When a vacancy of O next to interstitial H in beta-Ga2O3 (space group C2/m) (on the O site with 4 Ga neighbours at a mean 2.01 Å, net spin 0 μB at charge +3 and 1 μB at charge +2, in a metastable form at charge +2) is calculated with DD-r2SCAN (remark: one charge is never the lowest (negative U); the pair isn't bound at some charges; the host also self-traps holes; such values missed their lab check), the 0 K emission peak width (FWHM) for capture of a VBM hole by the +2 charge state is 0.47 eV.